DFT results

With HSE06+D3(BJ)//r2SCAN+rVV10, we obtain for a 4-atom W cluster on the bare, p(2×2)-reconstructed Si(100) surface with buckled dimers (unreacted with the surface) (remark: the same calculation in r2SCAN+rVV10 missed its lab check; an atom lies within the surface; a much lower form may have been missed; rests on an intact structure that is metastable against reacting with the surface; the flat form isn't level) an energy of the heaped or upright form less the flat-lying form of 1.03 eV.